Calculations on the band of the bend of OH bonded to Si (mixed with the Si-O stretch of OH bonded to Si; motion of the slab's own bonds; 7 modes per cell) at the reacting site after the step O-H* + HfCl4 → O-HfCl3* + HCl on 4H-SiC(0001), with one OH on each top Si atom (1.0 nm² cell) with DFT (PBEsol) (remark: an idealized termination; the product may have lower forms) yield an intensity-weighted harmonic frequency ΣI_iω_i/ΣI_i of 984 cm^-1.
Calculations on gaseous BBr3(py) (name: tribromo(pyridine)boron) with binary-encounter-Bethe (BEB) theory on G0W0 levels//ωB97X-D3(BJ) (remark: not checked against measurements) yield an electron energy E_max at peak ionization cross section of 66 eV.
With r²SCAN with HSE06 band edges, we obtain for Te_{C} in B4C (boron carbide) (Cm) (on the 2a site with 6 B neighbours at a mean 1.74 Å) (remark: such peaks were too low in GaN) a vertical emission energy for radiative hole capture by the 0 state of 1.51 eV.
With rev-vdW-DF2, we obtain for the band of the O-C stretch of CH3 bonded to O (the 3rd highest in wavenumber of 3 such; one mode per cell) at the reacting site before the step O-Hf(OMe)3* + H2O → O-Hf(OH)(OMe)2* + MeOH (earlier: Hf(OMe)4 monomer binds at O-H and loses OMe as MeOH) on (101) surface of α-cristobalite SiO2 with 4.9 Q³ silanols/nm² (1.6 nm² cell) an average interatomic distance in the bonds that stretch of 1.431 angstrom.
With RPBE//rev-vdW-DF2, we obtain for SiHI2* on Co/Si-terminated CoSi(100) bearing 1.3 pre-adsorbed N,N′-diisopropylacetamidinate (iPr-amd) ligands per nm² (1.56 nm² cell, iPr-amd: N,N'-diisopropylacetamidinate) (remark: the same calculation in rev-vdW-DF2 missed its lab check on clean surfaces; a bond is so stretched that an adsorbate may be little more than its pieces; the clean surface's cell may differ in width) a change in adsorption energy relative to the clean surface (positive = weaker binding) of 0.77 eV.
With RPBE ΔSCF on r²SCAN+rVV10 geometries, we obtain for a C atom (in C2H4; bonded to 2 H and C, and to Cu of the surface; one of 2 alike) of the adsorbed product of the step Et* → CH2=CH2* + H* (earlier: Et is adsorbed alone) on clean Cu(111) (coverage 1.14 per nm²) (remark: the product may have lower forms) an E_B(C 1s) (E_F = 0, calibrated to one experimental line) of 284.00 eV.
With PBE0-D3(BJ) on r²SCAN+rVV10 geometries, we obtain for the reaction Si-Si + HCl → Si-Cl + H-Si of one molecule with one Si-Si bond in amorphous SiOₓ with x = 1.5 (modelled as Si44O66) (lowest found in a search over such bonds) (remark: barely checked against measurements; the glass is a bond-switching model; probably about 0.2 eV too low, to judge by coupled cluster on molecules) a saddle-point energy (isolated molecule + pristine glass taken as zero) of 0.86 eV.
With PBEsol on HSE06 geometries, we obtain for a nearest-neighbor Li_{i}–In_{Hf} pair in m-hafnia (charge -1, spin 1/2, about C1 symmetry, nucleus: In with 7 O at 2.14 to 2.42 Å and 1 Li at 2.42 Å, part of the defect, 4.95 Å from the atom with the most spin) (remark: this charge is never the stable one) a quadrupolar coupling constant C_Q of ¹¹⁵In of 85.8 MHz and a net unpaired spin inside the atomic Voronoi polyhedron of 0.001 electrons.